Simulation summary

| compound | symmetry | case | theory | remark | result |
|---|---|---|---|---|---|
| HfRh4NiZn2 | P4/mmm | Ga substitutional on Zn (14-fold site), 1 out of 8 | PBEsol+DMFT | - | maximum PM-phase persistent d-shell moment 0.648 Bohr magnetons; maximum equal-time d-shell moment 1.163 Bohr magnetons |
| SrNi2P2 | I4/mmm | - | PBEsol+DMFT | - | maximum PM-phase persistent d-shell moment 0.055 Bohr magnetons; maximum equal-time d-shell moment 1.002 Bohr magnetons; quasiparticle mass enhancement factor m*/m_b 1.189 |
| D019 Co3Pt | P6_3/mmc | neutral C interstitial, 24-atom host supercell | PBEsol+DMFT | - | maximum PM-phase persistent d-shell moment 0.917 Bohr magnetons; maximum equal-time d-shell moment 1.672 Bohr magnetons |
| V6Ga2C | I4/mmm | - | PBEsol+DMFT | - | maximum PM-phase persistent d-shell moment 0.326 Bohr magnetons; maximum equal-time d-shell moment 1.889 Bohr magnetons; quasiparticle mass enhancement factor m*/m_b 1.384 |
| FeNi6Ga | P4/mmm | neutral Ni vacancy (next to 4 Ga and 8 Ni), 32-atom cell | PBEsol+DMFT | - | maximum PM-phase persistent d-shell moment 2.513 Bohr magnetons; maximum equal-time d-shell moment 2.745 Bohr magnetons |
| ScMnGe | I4/mmm | (001) surface plane, t_film = 20.1 Å | PBEsol+DMFT | - | maximum PM-phase persistent d-shell moment 2.044 Bohr magnetons; maximum equal-time d-shell moment 2.712 Bohr magnetons |
| Ti2ZrMoSe8 | - | sheet | PBEsol+DMFT | - | maximum PM-phase persistent d-shell moment 1.415 Bohr magnetons; maximum equal-time d-shell moment 2.196 Bohr magnetons |
| CrMoCN | P-3m1 | - | PBEsol+DMFT | - | maximum PM-phase persistent d-shell moment 0.123 Bohr magnetons; maximum equal-time d-shell moment 1.875 Bohr magnetons; quasiparticle mass enhancement factor m*/m_b 1.165 |
| NaMgCuF6 | P312 | (11-20) surface, 7.7 Å film | PBEsol+DMFT | - | maximum PM-phase persistent d-shell moment 1.805 Bohr magnetons; maximum equal-time d-shell moment 1.851 Bohr magnetons |
| Fe2ZnGa | P4/mmm | neutral Fe vacancy, 32-atom cell | PBEsol+DMFT | - | maximum PM-phase persistent d-shell moment 1.976 Bohr magnetons; maximum equal-time d-shell moment 2.385 Bohr magnetons |
| TaCo3 | P6_3/mmc | (0001) surface plane, t_film = 10.3 Å | PBEsol+DMFT | - | maximum PM-phase persistent d-shell moment 0.535 Bohr magnetons; maximum equal-time d-shell moment 1.508 Bohr magnetons; quasiparticle mass enhancement factor m*/m_b 1.716 |
| rock-salt CrN | Fm-3m | Al substituting for Cr, 1 in 16 | PBEsol+DMFT | not the ground state | maximum PM-phase persistent d-shell moment 2.645 Bohr magnetons; maximum equal-time d-shell moment 2.901 Bohr magnetons |
| TiVS3 | P2_1/m | - | PBEsol+DMFT | - | maximum PM-phase persistent d-shell moment 0.687 Bohr magnetons; maximum equal-time d-shell moment 1.954 Bohr magnetons; quasiparticle mass enhancement factor m*/m_b 1.600 |
| FeCo6Ga5 | Cmmm | (010) surface plane, t_film = 6.0 Å | PBEsol+DMFT | - | maximum PM-phase persistent d-shell moment 2.335 Bohr magnetons; maximum equal-time d-shell moment 2.617 Bohr magnetons |
| TaCo2Ni | P4/mmm | neutral Ni-on-Ta antisite defect, 32-atom host supercell | PBEsol+DMFT | - | maximum PM-phase persistent d-shell moment 0.443 Bohr magnetons; maximum equal-time d-shell moment 1.474 Bohr magnetons |
| CsCl-type cobalt monoaluminide | - | - | PBEsol+DMFT | - | maximum PM-phase persistent d-shell moment 0.139 Bohr magnetons; maximum equal-time d-shell moment 1.313 Bohr magnetons |